Computed values

Within DFT-PBEsol, In₅NAsPSb₂ (space group Pm) (remark: doubtful: the cell and its end members may not have kept one structure) is found to have an excess enthalpy over a mechanical mixture of R3m In₅NP₂Sb₂ and R3m In₅NAs₂Sb₂ of 0.548 meV/atom.

Within WC, Li₆Be₃Si₂Ge (space group Imm2) (remark: doubtful: it includes the strain energy of another functional's geometry) is found to have an excess enthalpy over a mechanical mixture of F-43m Li₂BeSi and F-43m Li₂BeGe of 0.022 meV/atom.